Computed values

PET-OMAD-S (machine-learned potential) gives ScPdAs in F-43m (remark: without LO-TO splitting) a top zone-centre optical mode of 230 cm^-1.
DFT (LDA) predicts that Zn4Se3Te in Pmm2, No. 25 (remark: without LO-TO splitting) has a top zone-centre optical mode of 252 cm^-1.
DFT (r2SCAN) predicts that MoMgN2 in P63/mmc, No. 194 (+4.5% shear strain between [0001] and [11-20]) (remark: without LO-TO splitting) has a top zone-centre optical mode of 802 cm^-1.
PET-MAD-S 1.6+D3(BJ) (machine-learned potential) gives ScYF6 in Fm-3m, No. 225 (remark: without LO-TO splitting) a top zone-centre optical mode of 624 cm^-1.